{"compound": "lithium nickel oxide", "space_group": "I4₁/amd, tetragonal", "method": "PBE", "a-axis length [Å]": 4.005, "cell length c [Å]": 8.346, "density [g cm⁻³]": 4.844, "mean nearest-neighbour (NN) spacing [Å]": 1.923, "shortest interatomic distance [Å]": 1.893, "experiment": "LiNiO2 (R-3m): density 4.8 g/cm³"}
{"compound": "ScZnAlO₄", "space_group": "R3m, rhombohedral", "method": "SevenNet-l3i5 (machine-learned potential)", "ΔE_f [eV atom⁻¹]": -2.7}
{"compound": "Sn₃Ge₅S₄Se₄", "space_group": "Pm, monoclinic", "system": "two-dimensional crystal, 1-layer-thick film", "method": "rev-vdW-DF2", "remark": "doubtful", "ionization potential (IP) [eV]": 4.9}
{"compound": "B2 AlNi", "system": "Ga incorporated on the Al sublattice, 1/16 substitution", "method": "r2SCAN", "ΔE_sub [eV]": 0.6}